Computed values

At the r2SCAN+rVV10 level, an I atom (in I3Ti; bonded to Ti; accepting an H bond from O; one of 3 alike) of the adsorbed product of the step O-H* + TiI4 → O-TiI3* + HI on hydroxylated anatase TiO2(001), with 4.7 terminal OH per nm² (coverage 0.78 per nm²) (remark: the real surface's full reconstruction is left out; the product may have lower forms) shows a d(I–Ti) of 2.68 Å, a H-to-acceptor distance in the hydrogen bond received from oxygen of 2.55 Å and a z − z(top heavy atom of the adsorbate-free surface) of 2.1 Å.